Simulation summary

MgBeZnSe3 (space group P3m1, trigonal), applied [1-100]–[0001] shear of +1.2%
functional: DFT (PBEsol)
remark: without LO-TO splitting
top zone-centre optical mode: 516 cm^-1